crystal  space group  method  plasma energy [eV]  Fermi-surface rms average of vF [×10⁵ m/s]  resistivity–mean free path product (ρλ) [×10⁻¹⁶ Ω m²]  minimum plasma frequency [eV]  maximum Drude plasma frequency [eV]  best-axis ρλ [×10⁻¹⁶ Ω m²]
intermetallic ScMgRh2  P4/mmm  r2SCAN meta-GGA  5.58  7.26  11.8  5.45  5.65  11.7
calcium palladium silicide Ca3Pd2Si4  C2/m  r2SCAN meta-GGA  3.62  4.62  19.3  1.80  4.95  10.9
ZrWMn  Imma  r2SCAN meta-GGA  3.05  3.43  18.9  1.78  3.59  13.6
Mn4NiIrAl2  P-4m2  r2SCAN meta-GGA  3.97  4.25  13.9  2.89  4.41  11.6
americium germanide Am2Ge  P-62m  r2SCAN meta-GGA  1.03  1.28  73.6  0.88  1.28  58.5
intermetallic HfRu2Zn  P4/mmm  r2SCAN meta-GGA  5.23  4.49  8.89  5.07  5.53  8.71
HfTiCSe  R3m  r2SCAN meta-GGA  1.97  3.93  51.8  1.54  2.15  45.1
IrAuZn2  Cmmm  r2SCAN meta-GGA  6.32  10.2  12.7  4.55  7.64  8.60